First-principles data

We ran r2SCAN meta-GGA on the (001) surface of Sc4ZrN5 (space group I4/mmm) (slab: large) and found that its r2SCAN-calculated oxygen adsorption energy ΔE_O is 0.05 eV.